DFT results

According to r2SCAN, Sc₅Ta₂B₁₃ in Cmcm, no. 63 has a bulk modulus of 224 GPa.
At the r2SCAN level, Y₃GaN₂ in P6₃/mmc, no. 194 shows a bulk modulus of 113 GPa.
At the r2SCAN+rVV10 level, TlCu3In6GeTe13 in R3 shows a bulk modulus of 29 GPa.
At the r2SCAN level, Fe₇Sn in Im3̄m, no. 229 shows a bulk modulus of 159 GPa.
According to r2SCAN, DyNiCuSi2 in P4/nmm has a bulk modulus of 140 GPa.
According to r2SCAN, Be₃AlTi₄N₇ in P3m1, no. 156 has a bulk modulus of 256 GPa.
According to LDA, PdGa₂ in Fm3̄m, no. 225 has a bulk modulus of 122 GPa.
According to r2SCAN, Ag₂ZnGeS₄ in I4̄2m, no. 121 has a bulk modulus of 66 GPa.